Calculated properties

LDA predicts that YGaAl2N4 (space group C2/m) has a computed direct band gap of 1.964 eV.
HSE06 predicts that Na2FeGeS4 (space group C2, #5) (FM configuration) has a computed bandgap energy of 2.64 eV.